compound	symmetry	case	method	remark	result
Rh5Au	P4/mmm, No. 123	-	optB88-vdW	-	density of states within about 0.2 eV of the Fermi level 1.497 states/eV per atom
Nb5Ga	P2/m	+0.75% uniaxial strain along [100]	PBEsol	doubtful: it relaxed to a cell whose proportions differ from the given one's by over 8%	density of states within about 0.2 eV of the Fermi level 0.849 states/eV per atom; energy relative to the unstrained cell 0.361 meV/atom; uniaxial stress, positive in tension 1.053 GPa
ordered MoIn0.5Ga0.5O3	Pm, No. 6	-	PBEsol	-	density of states within about 0.2 eV of the Fermi level 0.340 states/eV per atom; largest spin moment on one atom 1.298 μB
AlZr3	P-6m2, No. 187	-	WC	-	density of states within about 0.2 eV of the Fermi level 1.160 states/eV per atom; mean Fermi velocity 2.812 10⁵ m/s